Calculations on Ca4Al2(CO3)(OH)12·5H2O in P1 with r2SCAN+rVV10 yield an average Bader volume of Ca of 11.7 Å^3, an average Bader volume of Al of 3.2 Å^3, an average Bader volume of H of 2.1 Å^3, an average Bader volume of C of 3.0 Å^3 and an average Bader volume of O of 15.6 Å^3.